Calculated properties

ordered Al₀.₅Ga₀.₅ (R-3m), constrained to the MgGa lattice / PBEsol / electronic density of states near the Fermi level (within about 0.2 eV): 0.411 states/eV per atom / average electron speed at the Fermi level: 13.62 10⁵ m/s / unscreened plasma energy averaged over polarisation directions: 11.34 eV / Drude ħω_p (ab-plane component): 11.04 eV / intraband plasma frequency ω_p (E ∥ c): 11.92 eV / mean ρ_0 × λ over crystal directions: 5.913 10⁻¹⁶ Ω m²
YHfN₂ (yttrium hafnium nitride) (R-3m) / r2SCAN+D3(BJ)-ATM / electronic density of states near the Fermi level (within about 0.2 eV): 0.213 states/eV per atom / average electron speed at the Fermi level: 9.198 10⁵ m/s
intermetallic BaSrGa₂Sn₂ (P4mm), constrained to the BaSrGa₂Al₂ lattice / r2SCAN / electronic density of states near the Fermi level (within about 0.2 eV): 0.642 states/eV per atom / unscreened plasma energy averaged over polarisation directions: 4.241 eV / Drude ħω_p (ab-plane component): 4.961 eV / intraband plasma frequency ω_p (E ∥ c): 2.177 eV / mean ρ_0 × λ over crystal directions: 17.30 10⁻¹⁶ Ω m² / basal-plane ρλ: 13.46 10⁻¹⁶ Ω m²
LaAl₂Si₂ (lanthanum aluminum silicide) (P-3m1), (0001)-plane biaxial strain: +3% / r2SCAN / electronic density of states near the Fermi level (within about 0.2 eV): 0.353 states/eV per atom / E_strained − E_unstrained: 14.06 meV per atom / average of the two in-plane principal stresses (tension taken as positive): 3.382 GPa
B1 cadmium selenide, (001)-plane biaxial strain: +2% / optB86b-vdW / electronic density of states near the Fermi level (within about 0.2 eV): 0.321 states/eV per atom / average electron speed at the Fermi level: 3.881 10⁵ m/s / E_strained − E_unstrained: 6.290 meV per atom / average of the two in-plane principal stresses (tension taken as positive): 2.311 GPa
hexagonal ScRuSi / PBEsol / electronic density of states near the Fermi level (within about 0.2 eV): 0.270 states/eV per atom
GaBAsSb (Pmm2), at 1.5 GPa / OFR2 / electronic density of states near the Fermi level (within about 0.2 eV): 0.034 states/eV per atom
intermetallic Ca₂AgCd (P4/mmm) / r2SCAN / electronic density of states near the Fermi level (within about 0.2 eV): 0.724 states/eV per atom / unscreened plasma energy averaged over polarisation directions: 6.206 eV / Drude ħω_p (ab-plane component): 6.304 eV / intraband plasma frequency ω_p (E ∥ c): 6.005 eV / mean ρ_0 × λ over crystal directions: 10.28 10⁻¹⁶ Ω m² / basal-plane ρλ: 10.15 10⁻¹⁶ Ω m²
Ti2WB6 (R-3m) / HSE06 / electronic density of states near the Fermi level (within about 0.2 eV): 0.207 states/eV per atom / shear modulus (VRH average): 259.4 GPa / Hill-averaged Young's modulus: 605.9 GPa / c11: 699.5 GPa / c12: 109.0 GPa / c13: 157.3 GPa
SrZnSi (strontium zinc silicide) (I4₁md) / OFR2 / electronic density of states near the Fermi level (within about 0.2 eV): 0.474 states/eV per atom
intermetallic SrNiAuGa (R3m) / LDA (VWN) / electronic density of states near the Fermi level (within about 0.2 eV): 0.528 states/eV per atom / average electron speed at the Fermi level: 6.063 10⁵ m/s
intermetallic Ba₂AgAu₄Bi₃ (P-4m2) / PBEsol+D3(BJ) / electronic density of states near the Fermi level (within about 0.2 eV): 0.288 states/eV per atom
niobium metal (Fddd), ε_biax = +1.5% in the (010) plane, all other strains zero / PBEsol / electronic density of states near the Fermi level (within about 0.2 eV): 1.144 states/eV per atom / average electron speed at the Fermi level: 5.410 10⁵ m/s / E_strained − E_unstrained: 9.134 meV per atom / average of the two in-plane principal stresses (tension taken as positive): 5.321 GPa
intermetallic PdIn (Pm-3m), (111)-plane biaxial strain: -1% / TM / electronic density of states near the Fermi level (within about 0.2 eV): 0.320 states/eV per atom / average electron speed at the Fermi level: 10.68 10⁵ m/s / E_strained − E_unstrained: 2.535 meV per atom / average of the two in-plane principal stresses (tension taken as positive): -2.631 GPa
Nd₂BiO₂ (neodymium bismuth oxide) (I4/mmm) / PBEsol / electronic density of states near the Fermi level (within about 0.2 eV): 2.259 states/eV per atom / degree of spin polarisation around E_F: 93.58 % / highest spin magnetic moment among all atomic sites: 2.912 Bohr magnetons
intermetallic Pd₂Ni (I4/mmm), +1% uniaxial deformation along [001] / BLYP / electronic density of states near the Fermi level (within about 0.2 eV): 1.424 states/eV per atom / average electron speed at the Fermi level: 2.919 10⁵ m/s / degree of spin polarisation around E_F: -68.80 % / highest spin magnetic moment among all atomic sites: 0.825 Bohr magnetons
Hf₂CrN₃ (hafnium chromium nitride) (Immm), (001)-plane biaxial strain: -0.75% / OFR2 / electronic density of states near the Fermi level (within about 0.2 eV): 0.267 states/eV per atom / degree of spin polarisation around E_F: -21.35 % / highest spin magnetic moment among all atomic sites: 2.631 Bohr magnetons
TiAgB (titanium silver boride) (Cmcm), (100)-plane biaxial strain: -1.2% / TM / electronic density of states near the Fermi level (within about 0.2 eV): 0.382 states/eV per atom / average of the two in-plane principal stresses (tension taken as positive): -3.384 GPa
ε-dititanium nitride (P4₂/mnm) / r2SCAN / electronic density of states near the Fermi level (within about 0.2 eV): 0.458 states/eV per atom
BaCu₄As₂ (barium copper arsenide) (Cmmm), (100)-plane biaxial strain: +1.2% / HSE06 / electronic density of states near the Fermi level (within about 0.2 eV): 0.270 states/eV per atom / average of the two in-plane principal stresses (tension taken as positive): 1.624 GPa
intermetallic LiZn₂GaMg (I-4m2) / PBEsol / electronic density of states near the Fermi level (within about 0.2 eV): 0.455 states/eV per atom
intermetallic MgAu₅ (P-62m) / vdW-DF3-opt1 / electronic density of states near the Fermi level (within about 0.2 eV): 0.276 states/eV per atom
Al₂Ni₃As (aluminum nickel arsenide) (R-3m) / HSE06 (remark: doubtful: the average over energy may be far from the value at the Fermi level itself, and can even change the other way) / electronic density of states near the Fermi level (within about 0.2 eV): 0.257 states/eV per atom
intermetallic Ag₂Ni₃Zn (P4/mmm) / r2SCAN+rVV10 / electronic density of states near the Fermi level (within about 0.2 eV): 0.816 states/eV per atom